Computed values

Formula  Theory  Remark  Theoretical band gap [eV]  Highest occupied level relative to the bulk valence band maximum [eV]  Lowest empty level relative to the bulk conduction band minimum [eV]
Σ25 (710)[001] symmetric tilt grain boundary in diamond-cubic Si  HSE06  from thin grains and few k-points, so it can be tenths of an eV off; the cell has a built-in field  1.40  -0.22  0.05